DFT results

Compound; Space group; Method; ΔEf [eV atom⁻¹]
TaVAl6; Cmmm; r²SCAN; -0.34
Ti6AlC2H; R3m; r²SCAN; -0.60